DFT results

## ordered Zn$_{0.25}$Hg$_{0.75}$Se$_{0.5}$Te$_{0.5}$ [Cmm2, #35]
LDA results
bulk modulus: 64 GPa

## HfOSTi [R3m, #160]
r2SCAN+rVV10 results
volume: 13.2 Å³ per atom

## Sc2MgSe4 [R3m]
GGA-PBEsol results
elastic constant C13: 42.14 GPa
elastic constant C33: 81.25 GPa
elastic constant C44: 16.65 GPa
Poisson's ratio (Hill average): 0.396
longitudinal speed of sound in a polycrystal: 4.367 km/s
transverse speed of sound in a polycrystal: 1.809 km/s

## Ra2Ba3SrSe6 [Cm]
GGA-PBEsol results
remark: doubtful: it relaxed to a cell whose proportions differ from the given one's by over 8%
volume: 35.3 Å³ per atom